Compound  System  Theory  Result
OH-terminated α-cristobalite SiO$_2$(101) with 4.9 OH nm⁻² as single silanols  reaction O-InMe2* + OH → O-InMe(OH)* + Me (ligand's substitution by a radical; following O-H* + InMe3 → O-InMe2* + CH4; the grafted In is bonded to one O and one OH of the surface), computational cell spanning 1.63 nm^2  r2SCAN+rVV10  reaction-induced change in the cell's outward surface dipole, with any gaseous byproduct removed, relative to the surface before the step 0.12 e Å
H-passivated Si(111) with a single H on every outermost Si atom  reaction Si-H* + Zr(NMe2)4 → Si-Zr(NMe2)3* + HNMe2 (ligand exchange on a hydrogen-ended surface), computational cell spanning 1.15 nm^2  r2SCAN+rVV10  out-of-plane dipole moment change per cell from the starting surface to the transition state (outward positive) 0.93 e Å; Hirshfeld partial charge of the reacting Si at the TS -0.04 e; Hirshfeld partial charge of the reacting H at the TS 0.00 e; Hirshfeld partial charge of the reacting Zr at the TS 0.94 e; Hirshfeld partial charge of the reacting N at the TS -0.18 e; reaction-induced change in the cell's outward surface dipole, with any gaseous byproduct removed, relative to the surface before the step 0.69 e Å